First-principles data

| Crystal | Space group | Theory | Result |
|---|---|---|---|
| tetragonal PtLa2O4 | No. 139 | r²SCAN | ΔH_f -2.77 eV/atom |
| MgZnSe2 | Cm | r2SCAN+rVV10 | electron m* (∥ b) 0.17 m_e; electron effective mass at 12° from the normal to the ab plane 0.19 m_e; effective mass m_n* for electrons 12° away from the a axis 0.19 m_e |
| rhombohedral Zn8Au6Pd | No. 148 | r²SCAN | mean atoms-in-molecules (AIM) charge on Pd -0.16 e; mean atoms-in-molecules (AIM) charge on Au -0.73 e; mean atoms-in-molecules (AIM) charge on Zn 0.57 e |
| monoclinic Sn2NiLa2 | No. 12 | r²SCAN | mean atoms-in-molecules (AIM) charge on La 1.43 e; mean atoms-in-molecules (AIM) charge on Ni -0.73 e; mean atoms-in-molecules (AIM) charge on Sn -1.06 e |
| MgNiIrIn | F-43m | r²SCAN | Ni-3d N(E_F) per eV per Ni atom 0.55; Ir-5d N(E_F) per eV per Ir atom 0.41; In-5s N(E_F) per eV per In atom 0.032; In-5p N(E_F) per eV per In atom 0.24 |
| hexagonal ZnMg14Si | No. 187 | r²SCAN | ε′(633 nm) -34; Im(ε) at 633 nm 17 |
| orthorhombic Au3Y4Ge | No. 25 | r²SCAN | interband ε_2 at 3 eV 6.8; interband ε_2 at 5 eV 8.4 |
| rhombohedral Zr2HfYN4 | No. 160 | r²SCAN | Hf–N nearest-neighbor distance 2.26 Å; Zr–N nearest-neighbor distance 2.29 Å; Y–N nearest-neighbor distance 2.39 Å |
| Ag3PTe4 | Pmn21 | r2SCAN+rVV10 | electron effective mass along the a axis 0.086 m_e; electron m* (∥ b) 0.14 m_e; electron effective mass along c 0.18 m_e |
| Cs2UCl5F | Cm | r2SCAN+U | magnitude of the U spin magnetic moment with spin-orbit coupling 1.49 μB; total spin moment (SOC included) 1.88 μB per formula unit |
| Ca2Pd4ZnSn3 | P-4m2 | r²SCAN | resistivity–mean free path product along the worst axis 20.7 ×10⁻¹⁶ Ω m² |
| ScTaB3 | Cmcm | r²SCAN | B–B nearest-neighbor distance 1.79 Å; Ta–B nearest-neighbor distance 2.42 Å; Sc–B nearest-neighbor distance 2.48 Å |